Calculations on ordered Ba1.75Sr1.25MoN4 in P21 with DFT-HSE06 yield an E_form of -0.94 eV per atom.

Calculations on Ge3 Sc2 in Immm with DFT-r2SCAN yield a shear modulus G of 48 GPa and a modulus of elasticity in tension of 123 GPa.

Calculations on As2 Cl9 Rb3 in Pnma with DFT-r2SCAN yield an electronic dielectric constant of 3.81.

Calculations on Li6 Mn9 O20 in P-1 with r2SCAN+U yield a density of 4.16 g/cm³ and an energy relative to the most stable decomposition products of 16 meV/atom.

Calculations on the (31-1) surface of Nb2Cr2C3 in C2/m with the study of adsorption in HSE06 (starting from r2SCAN's structures) yield a hydrogen adsorption energy calculated with the HSE06 hybrid functional of -0.96 eV, a nitrogen adsorption energy calculated with the HSE06 hybrid functional of -1.07 eV and a ΔΔE_ads(H − N) from HSE06 hybrid DFT of 0.115 eV.

Calculations on the (301) Pt4 Rh5 surface in I4/mmm with DFT-r2SCAN yield an E_surf of 1.94 J/m2.

Calculations on a neutral O monovacancy (V_O) in Cr1 O6 Sc3 in R-3 with DFT-r2SCAN yield a change in total cell magnetization due to one vacancy of 0.00 Bohr magnetons.

With DFT-r2SCAN, we obtain for Fe5 Zn4 in I4/mmm a maximum local moment m_max of 2.80 Bohr magnetons, a μ_0M_s of 1.34 T, an absolute spin polarisation at the Fermi level of 42 % and a FM stabilisation energy against the most favourable competing order of 98 meV per magnetic atom.

Calculations on the (001) surface of Sr3Al2As4 in C2/c with r2SCAN+rVV10 yield an E_surf of 0.78 J/m2.

With the RPA on formation and cohesion (on r2SCAN's orbitals), we obtain for TiRh3 in Pm-3m (remark: from hcp Ti) an E_f (RPA) of -0.62 eV per atom.

With the study of a defect (r2SCAN, against HSE06's band edges, with one trapped carrier's self-interaction removed), we obtain for an interstitial F atom (F_i) in Ir1 O6 Sc3 in R-3 a formation energy of the defect with the Fermi level at mid-gap, under growth conditions that favour it of 0.55 eV, an energy to form the interstitial from its elemental reservoir at a mid-gap Fermi level of -2.75 eV and a defect formation energy at mid-gap on the lowest-energy site under the most favorable growth conditions of 0.55 eV.

With DFT-r2SCAN, we obtain for In1 Nd1 Ni4 in F-43m an E_form of -0.29 eV per atom.

With RPA, on RPBE's structures, we obtain for the (0001) Cu3 Mn1 Pt4 surface in R-3m (sites: 1) a ΔE_F* (RPA) of -0.62 eV.

With DFT-r2SCAN, we obtain for B1 Mn6 P1 in C2 a compression modulus of 99 GPa.

With DFT-r2SCAN, we obtain for TaGe in Pnma an average surface energy of the equilibrium crystal shape of 0.902 J/m2, an area fraction of the dominant facet family in the Wulff shape of 43 %, an equilibrium morphology flatness of 1.14, an elongation of the Wulff shape of 1.42, a sphericity (Wulff construction) of 0.85 and an energy of formation of a 5 nm nanocrystal of 0.061 eV per atom.

With RPBE, we obtain for the (101) Ge2 Ni1 Sc3 surface in Pnma an energy of hydrogen adsorption with the revised Perdew–Burke–Ernzerhof (RPBE) functional of -0.86 eV, a RPBE-calculated adsorption energy E_ads for OH of -2.37 eV and a DFT-RPBE adsorption energy of atomic hydrogen minus that of OH of 1.51 eV.